DFT (LDA) run on YNp3Sb4 in Pm-3m (remark: doubtful: it includes the strain energy of another functional's geometry) finished: enthalpy of mixing ΔH_mix from the Fm-3m end members NpSb and YSb = 1.357 meV per atom
vdW-DF2 run on Co4NiCu in P-6, Zn-for-Cu substitution, 1 out of 6 finished: density of states within about 0.4 eV of the Fermi energy = 1.090 states/eV per atom, spin polarization near the Fermi level = -65.30 %, largest local magnetic moment (spin contribution) = 1.596 Bohr magnetons
hybrid DFT (HSE06) run on Na3ScBr6 in P-31c, (0001) surface, 6.5 Å film finished: ionization energy = 7.2 eV
DFT (PBEsol) run on YNbN2O in Pmc21, (010) surface, 12.3 Å film finished: ionization energy = 5.3 eV
MACE-MPA-0 (machine-learned potential) run on Ir2PtNiAl4 in P4mm, Zn-for-Ir substitution (8-fold site), 1 out of 8 finished: energy of substitution = 2.0 eV
mBEEF run on LaCu2BiO2Se2 in P4mm, Sb-for-Se substitution (site 2 of 2), 1 out of 8 (remark: doubtful) finished: total spin magnetic moment of the cell = 0.333 Bohr magnetons, largest local magnetic moment (spin contribution) = 0.039 Bohr magnetons
optB86b-vdW run on (110)-oriented HfTiAg2 surface in P4mm, slab thickness = 9.4 Å finished: density of states within about 0.2 eV of the Fermi energy = 0.844 states/eV per atom
PET-OMat-S (machine-learned potential) run on Mn2Fe2Co in Fmmm finished: Voigt–Reuss–Hill shear modulus = 79.57 GPa, Young's modulus (Voigt–Reuss–Hill average) = 203.1 GPa, Poisson's ratio (Hill) = 0.276, longitudinal sound speed in the polycrystalline material = 5.556 km/s, polycrystalline transverse sound velocity = 3.089 km/s, elastic Debye temperature θ_D = 458.2 K
DFT (LDA) run on SrClBr in Pm finished: computed largest eigenvalue gap in the neighborhood of the Fermi level = 4.356 eV, computed highest occupied to lowest unoccupied eigenvalue gap = 4.356 eV
r2SCAN+D3(BJ) run on RbNaMgO2 in C2/c, (001) surface, 9.3 Å film finished: ionization energy = 3.6 eV
DFT (r2SCAN) run on Al4NP3 in Amm2, Zn-for-Al substitution (next to 4 P), 1 out of 24 finished: a = 3.655 Å, cell parameter along the b axis = 7.402 Å, c-axis lattice parameter = 10.37 Å, average bond length at the dopant site (4 nearest neighbors) = 2.272 Å, relative change in volume per atom = -0.421 %
DFT (r2SCAN) run on (100)-oriented AgCd2GaO4 surface in I-42m, slab thickness = 7.7 Å finished: electron affinity (EA) = 6.1 eV
DFT (PBEsol) run on CrPd9Au2 in P4/mmm, neutral Au-on-Pd antisite (site 2 of 4), 24-atom cell (remark: not the ground state) finished: average outward displacement of the defect's nearest neighbors = 0.013 Å, maximum displacement of a host atom from its unrelaxed position = 0.024 Å
ωB97X run on Sn3PtS6Se2 in P3m1, P substituting for Se (next to 3 Pt), 1 in 6 (remark: doubtful: the run may have ended in a false, metastable or unconverged electronic or spin state) finished: computed highest occupied to lowest unoccupied eigenvalue gap = 0.000 eV, total spin magnetic moment of the cell = 0.500 Bohr magnetons, largest local magnetic moment (spin contribution) = 0.146 Bohr magnetons
HISS run on L21 TiCu2Al, Mg-for-Al substitution, 1 out of 8 finished: density of states within about 0.4 eV of the Fermi energy = 0.296 states/eV per atom
DFT (PBEsol) run on Ba2Pt6AlP in R-3m, (11-20) surface, 9.8 Å film finished: workfunction = 4.4 eV